Calculated properties

B substituting for Hf in monoclinic hafnium dioxide (P2$_1$/c) (charge 0, spin 1/2, about C1 symmetry, nucleus: O with 3 Hf at 2.08 to 2.19 Å and 1 O at 2.19 Å, 2.19 Å from the atom with the most spin) was studied in HSE06, where its principal ¹⁷O hyperfine value (smallest in size) equals -6.30 MHz, its principal ¹⁷O hyperfine value (middle in size) equals -7.18 MHz, its principal ¹⁷O hyperfine value (largest in size) equals -158 MHz and its core-polarization part of the isotropic ¹⁷O hyperfine coupling equals 43.1 MHz.

Fe on Si's site in diamond cubic Si (Fd-3m) (net spin 3 μB at charge +1 and 4 μB at charge 0) was studied in HSE06 + one-dimensional multiphonon theory (remark: the spin is unsure; the carrier changes its orbital on the way; from an extrapolated curve; such values missed their lab check badly, and real capture can be far faster), where its direct multiphonon capture cross-section at 300 K (hole capture at charge 0) equals 4.1e-14 cm², its direct multiphonon capture cross-section at 150 K (hole capture at charge 0) equals 6.1e-14 cm², its direct multiphonon capture cross-section at 450 K (hole capture at charge 0) equals 3.1e-14 cm², its direct multiphonon capture coefficient at 300 K (hole capture at charge 0) equals 6.4e-07 cm³/s and its activation energy of the capture cross-section near 300 K (hole capture at charge 0) equals -0.02 eV.

Within collision-limit rate theory on ωB97M-V//ωB97X-D3(BJ), the ligand-exchange channel of the gas-phase AlF$_3$ + SiH$_3$N(CH$_3$)$_2$ reaction leading to Al(N(CH$_3$)$_2$)F$_2$ + SiH$_3$F (remark: not checked against measurements; no saddle was found, and the real rate may be far lower; the pair may be trapped as a complex) is found to have a log10 of an upper bound on the reaction probability per collision (100 °C, high-pressure limit) of -0.5, a log10 of an upper bound on the reaction probability per collision (200 °C, high-pressure limit) of -0.5, a log10 of an upper bound on the reaction probability per collision (300 °C, high-pressure limit) of -0.6 and a log10 of an upper bound on the reaction probability per collision (400 °C, high-pressure limit) of -0.6.

Within r2SCAN+rVV10, wurtzite GaN with Sr on 12.5% of the cation sites and Ge on 12.5% of the cation sites (stress-free, one quasi-random Ga36Sr6Ge6N48 cell) (remark: not checked against measurements) is found to have a lattice constant a of 3.271 Å and a lattice constant c of 5.292 Å.